H3C–Si–CH2–Si–OH dimers at −1% strain was studied in DFT-PBE, where its strain and steric energy equals 0.79 eV per dimer and its ionization energy equals 3.52 eV.
Within DFT-PBE, HO–Si(NH)–O–Si–F dimers at +0.5% strain is found to have a strain and steric energy of 0.53 eV per dimer and an ionization energy of 4.44 eV.
the H–Si–(μ-O)–Si(NH)–H dimer configuration with −1% applied strain was studied in DFT-PBE, where its strain and steric energy equals 1.11 eV per dimer.
the H₂N-Si-O-Si-OH surface dimer (ε = +1.5%) was studied in DFT-PBE, where its strain and steric energy equals -0.34 eV per dimer.